compound & system & method & remark & stable charge across the gap of amorphous InGa3Zn2O8 [e] \\
\hline
H_i point defect near the interface of a-HfO$_2$ on a-InGa$_3$Zn$_2$O$_8$ & site in a-InGa$_3$Zn$_2$O$_8$ at 0.2 Å from interface no. 1, bound to 1 O in the +1 state and to 1 Hf plus 1 Zn in the -1 state & HSE06 hybrid DFT & one site in one model; shallow levels aren't counted & 1 \\
V_O near the a-Al$_2$O$_3$/a-InGa$_3$Zn$_2$O$_8$ interface & 1.2 Å from interface 1 on the amorphous Al$_2$O$_3$ side & HSE06 hybrid DFT & one site in one model; shallow levels aren't counted; a nearby site is lower; a lower state of another sort isn't counted; includes a wider rearrangement of the stack; a lower structure may be missing & 2 \\